C6 N16 in No. 176
functional: r²SCAN
energy of formation: 0.41 eV/atom

Ga2 Si2 Sr3 in No. 71
functional: r²SCAN
energy of formation: -0.59 eV/atom

Al1 Co3 Mn2 in No. 65
functional: r²SCAN
energy of formation: -0.27 eV/atom

Mo6 Nb3 W1 in No. 11
functional: r²SCAN
energy of formation: -0.10 eV/atom